{"compound": "PbAt₂", "space_group": "P6₃mc, No. 186", "system": "sheet, 2-layer slab", "method": "SCAN", "EA [eV]": 3.95}
{"compound": "CuNiO2", "space_group": "C2/m", "system": "(100) surface, 12.1 Å film", "method": "r2SCAN meta-GGA", "remark": "doubtful", "EA [eV]": 4.45}
{"compound": "BiSO3F", "space_group": "P21/m", "system": "(010) surface, 14.2 Å film", "method": "HSE06 hybrid DFT", "EA [eV]": 2.81}
{"compound": "CsLi₂BiBr₆", "space_group": "R-3, No. 148", "system": "(11-20) slab, 10.4 Å slab", "method": "DFT-LDA", "EA [eV]": 4.07}
{"compound": "InBiS₂", "space_group": "C2/m, No. 12", "system": "(010) slab, 5.6 Å slab", "method": "HSE06 hybrid DFT", "EA [eV]": 4.35}
{"compound": "SrZnOTe", "space_group": "P6₃mc, No. 186", "system": "(11-20) slab, 6.2 Å slab", "method": "r2SCAN meta-GGA", "EA [eV]": 2.08}
{"compound": "Rb₂VSe₅", "space_group": "C2, No. 5", "system": "(001) slab, 4.9 Å slab", "method": "DFT (PBEsol)", "remark": "not the ground state", "EA [eV]": 2.78}
{"compound": "ordered PtS₀.₅Te₁.₅", "space_group": "C2/m, No. 12", "system": "sheet, thickness 1 layer", "method": "DFT-LDA", "EA [eV]": 4.40}
{"compound": "Ag₂HfCl₆", "space_group": "P-31m, No. 162", "system": "sheet, 3-layer slab", "method": "DFT-LDA", "remark": "doubtful: the cell may not be fully relaxed", "EA [eV]": 4.77}
{"compound": "ThNF", "space_group": "R-3m", "system": "(10-10) surface, 5.7 Å film", "method": "r2SCAN meta-GGA", "EA [eV]": 2.86}
{"compound": "Cd₃HgZnS₅", "space_group": "R3m, No. 160", "system": "(11-20) slab, 6.1 Å slab", "method": "HSE06 hybrid DFT", "EA [eV]": 3.86}
{"compound": "KLuO₂", "space_group": "R-3m, No. 166", "system": "(11-20) slab, 6.7 Å slab", "method": "DFT (PBEsol)", "EA [eV]": 1.45}
{"compound": "Mg₂Cd₃Se₃Te₂", "space_group": "R3m, No. 160", "system": "(11-20) slab, 8.8 Å slab", "method": "DFT (PBEsol)", "EA [eV]": 4.02}
{"compound": "BaAlSnH", "space_group": "P3m1, No. 156", "system": "(11-20) slab, 9.1 Å slab", "method": "vdW-DF-cx", "EA [eV]": 3.39}
{"compound": "HgPtCl6", "space_group": "C2/m", "system": "sheet, 2 layers", "method": "DFT-LDA", "EA [eV]": 5.62}
{"compound": "UB₂O₆", "space_group": "C2, No. 5", "system": "sheet, 2-layer slab", "method": "r2SCAN+D3(BJ)", "EA [eV]": 5.44}
{"compound": "Mg₂CdHgTe₄", "space_group": "P3m1, No. 156", "system": "(11-20) slab, 9.2 Å slab", "method": "vdW-DF2", "EA [eV]": 3.74}
{"compound": "Cs₂SeCl₆", "space_group": "Fm-3m, No. 225", "system": "(110) slab, 3.6 Å slab", "method": "DFT (PBEsol)", "EA [eV]": 3.62}
{"compound": "Mo₂SSe₂Te", "system": "Sb at the Te position (Sb_Te) in a sheet, 12.5% Sb doping", "method": "DFT (PBEsol)", "remark": "doubtful", "EA [eV]": 5.09}
{"compound": "ordered CdS₀.₂Se₀.₈", "space_group": "I-4m2, No. 119", "system": "(100) slab, 6.4 Å slab", "method": "HSE06 hybrid DFT", "EA [eV]": 3.84}
{"compound": "HgSbAs", "space_group": "R3m", "system": "(11-20) surface, 9.7 Å film", "method": "DFT (PBEsol)", "EA [eV]": 4.05}
{"compound": "Mg₂SeI₂", "system": "sheet", "method": "HSE06 hybrid DFT", "EA [eV]": 3.29}
{"compound": "CsKNa₂Te₂", "space_group": "P-3m1, No. 164", "system": "(11-20) slab, 10.7 Å slab", "method": "sX-LDA", "EA [eV]": 2.33}
{"compound": "CuCoS₂", "system": "(11-20) film, ≈12-Å-thick layer, indices in the ordered crystal's lattice basis", "method": "r2SCAN meta-GGA", "EA [eV]": 5.19}